We ran HISS on As at the Al site near the cation-terminated In<sub>0.5</sub>Ga<sub>0.5</sub>As(001) interface with Al<sub>2</sub>O<sub>3</sub> on top (1.5 Å into the amorphous Al2O3 from interface 1, the upper cation-terminated (001) face of In0.5Ga0.5As against Al2O3, at a site bonded to 4 O, Fermi level at the VBM of In0.5Ga0.5As, against grey As and fcc Al) (remark: one site in one model; includes a wider rearrangement of the stack; not converged with the cell's size; a hybrid's energy for a metal is a doubtful reference; not checked against measurements) and found that its formation energy, charge state -2 is 7.87 eV.
When gaseous AlCl(OMe) (name: chloro(methoxo)aluminium) is calculated with binary-encounter-Bethe (BEB) theory on G0W0 levels//ωB97X-D3(BJ) (remark: not checked against measurements), the electron energy E<sub>max</sub> at peak ionization cross section is 70 eV.
When aqueous oxalic acid attack breaking the Hf-O bond of Hf(OH)<sub>3</sub>-OHf(OH)<sub>3</sub> (HfO<sub>2</sub> cluster model) (3 further explicit waters, etchant at 1 mol/L, a path on which the metal first binds the new group) is calculated with PBE0-D3(BJ)/SMD//B3LYP-D4 (remark: this method missed its lab check; in ωB97M-V/SMD it lies below a neighboring minimum, so is no barrier from that side; includes the metal's uptake of water; the metal may hold too few waters; forms with a further bridge, which can be much lower, were left out), the relative Gibbs energy of TS1 (Hf-O formation, 25 °C, separated reactants taken as zero) is -87.4 kJ mol⁻¹.
We ran TASK on r2SCAN geometries on heavily doped CdTe (F-43m) with 3.12% substitution of Te by Sb ([Sb] = 4.5×10²⁰ cm⁻³) (periodic array of neutral dopants, at the undoped r2SCAN+rVV10 lattice, no spin-orbit coupling) (remark: the same calculation in HSE06 missed its lab check; the mass is rough, as the band is strongly mixed) and found that its hole optical effective mass is 0.633 m_0 and its plasma energy E<sub>p</sub> without background dielectric screening is 0.992 eV.
When atomic N coadsorbed with 2.9 preadsorbed PF<sub>3</sub> per nm² on Ir(111) (1.03 nm² cell) is calculated with r2SCAN+rVV10//rev-vdW-DF2 (remark: the same calculation in rev-vdW-DF2 missed its lab check on clean surfaces), the formation energy referenced to gas-phase NH<sub>3</sub> and H<sub>2</sub> is 0.62 eV and the ΔΔE_ads vs. clean surface (positive = weaker binding) is 0.10 eV.
When a Zn atom (bonded to 5 O at 2.02 to 2.33 Å) in amorphous mixed oxide of indium, gallium and zinc in the atomic proportions 2:3:1 (defect-free, quenched sample 6) is calculated with r2SCAN (remark: such values missed their lab check; a learned potential made the glass), the zinc-67 quadrupolar coupling C_Q is 15.3 MHz and the electric field gradient asymmetry parameter is 0.86.
When the band of the Si-H stretch of SiH3 bonded to O (the 3rd highest in wavenumber of 3 such; one mode per cell) at the reacting site before the step O-SiH3* + H2O → O-SiH2(OH)* + H2 (earlier: SiH3(NiPr2) binds at O-H and loses NiPr2 as HNiPr2) on amorphous InGaZnO<sub>4</sub> with a surface OH density of 6.9 nm⁻² (1.2 nm² cell) is calculated with r2SCAN+rVV10 (remark: not checked against measurements; one small patch, and a learned potential made the glass), the IR band intensity per simulation cell (electric field along the surface normal) is 2.2 km/mol.
When the reaction AlI3* → AlI2* + I* on Al-terminated θ-CuAl2(001) precovered with 15.7 Al per nm² (1.46 nm² cell) is calculated with optB88-vdW//rev-vdW-DF2 (remark: the same calculation in rev-vdW-DF2 missed its lab check on clean surfaces' barriers; an adsorbed state may be short-lived), the forward barrier E<sub>a</sub>,fwd, referenced to the adsorbed reactant is 0.12 eV.
We ran HSE06-D3(BJ)//r2SCAN+rVV10 on the reaction O-H* + GeMe4 → O-GeMe3* + CH4 (first ligand exchange) on α-Al<sub>2</sub>O<sub>3</sub>(0001) bearing 15.3 bridging OH per nm² (hydroxylated) (1.37 nm² cell) and found that its calculated thin-slab band gap with surface states for the starting surface is 5.66 eV, its ε<sub>HOMO</sub> of the starting slab relative to the vacuum level is -6.32 eV, its lowest unoccupied eigenvalue of the slab prior to the step (E<sub>vac</sub> = 0) is -0.67 eV, its calculated electronic gap of the thin slab model with its surface states in the TS structure is 3.79 eV, its calculated final-state band gap E<sub>g</sub> of the thin slab (with surface states, without any gas-phase product) is 4.46 eV and its highest occupied level of the slab relative to the vacuum level after the reaction and removal of any gaseous product is -5.16 eV.
When CH<sub>3</sub>CH(CH<sub>3</sub>)OH* → CH<sub>3</sub>C(CH<sub>3</sub>)OH* + H* on Ru(0001) with 1.3 hfac ligands per nm² preadsorbed (1.59 nm² cell, hfac: hexafluoroacetylacetonate) is calculated with rev-vdW-DF2, the TS C···H distance (bond cleavage) is 1.53 Å, the magnitude of the imaginary vibrational wavenumber at the saddle point, slab kept rigid is 810 1/cm, the net atomic Bader charges summed over the adsorbate in the transition state is 0.05 e and the ZPE difference between transition state and initial state is -0.17 eV.
We ran TASK on r2SCAN geometries on InGaZnO4 (R3m) with Ta on 11.1% of the Zn sites (1.4×10²¹ cm⁻³) (crystal with Ga and Zn in separate layers, periodic array of neutral dopants, at the undoped r2SCAN lattice, site symmetry m, no spin-orbit coupling) (remark: the same calculation in HSE06 missed its lab check; another form is close in energy, and other methods may prefer it) and found that its calculated change in the gap between the host-like VBM and CBM on doping is 0.054 eV.
When an O atom (bonded to 2 Ga and 1 Zn at 1.82 to 1.93 Å) in amorphous mixed oxide of indium, gallium and zinc in the atomic proportions 1:4:1 (defect-free, quenched sample 6) is calculated with HSE06 on r2SCAN geometries (remark: such values missed their lab check; a learned potential made the glass), the C_Q(¹⁷O) is 6.15 MHz.
We ran r2SCAN on vacancy-mediated migration of In in Ru<sub>2</sub>Al<sub>3</sub> (I4/mmm, #139) (on Al's site, paired with a vacancy of Al, rich limits set by the pure elements or spontaneous vacancies, ignoring other compounds) (remark: this method missed its lab check; an upper bound; diffusion in real samples may be far faster) and found that its Ru-rich activation energy for diffusion via equilibrium vacancies is 3.21 eV and its Al-rich activation energy for diffusion via equilibrium vacancies is 4.48 eV.
We ran r2SCAN+rVV10 on Ni_6 cluster on the clean TaC(100) surface (unreacted with the surface) (remark: this method missed its lab check; the heaped form may be barely stable, or a saddle) and found that its relative energy of the upright or heaped isomer with respect to the flat-lying isomer is 0.29 eV.
We ran CCSD(T)//ωB97X-D3(BJ) on the gas-phase dissociative electron attachment e⁻ + SbCl2(NEtMe) → SbCl2⁻ + NEtMe (remark: not checked against measurements; a ground state's spin is unsure) and found that its thermodynamic threshold energy at 0 K is 0.58 eV.
When a Si atom (bonded to 2 H and 2 N, and to 2 Cu of the surface) of intact adsorbed SiH2(NMe2)2 on bare (111)-oriented copper surface (coverage 1.14 per nm²) is calculated with r2SCAN+rVV10, the bond length d(Si-H) is 1.63 Å, the shortest Si-N bond distance is 1.71 Å, the Si-N bond length (max) is 1.79 Å, the Si–Cu(surf) bond length is 2.33 Å and the z − z(top heavy atom of the adsorbate-free surface) is 2.0 Å.